First-principles data

Within HSE06 on r²SCAN geometries, an O atom (bonded to 1 In, 1 Ga and 1 Zn; 2.99 Å from the defect) at interstitial H (charge -1; as a hydroxyl; nearest metals Zn at 2.4 Å, Zn at 2.4 Å, Ga at 2.6 Å, In at 2.9 Å and In at 3.5 Å) in low-density a-InGaZnO4 model with ρ = 5.24 g·cm⁻³ (remark: such values missed their lab check; a learned potential made the glass; it may ionize in a larger cell; metals trap two of the electrons, and in HSE06 such forms are almost never as stable as charge +1) is found to have a ¹⁷O C_Q of 4.49 MHz.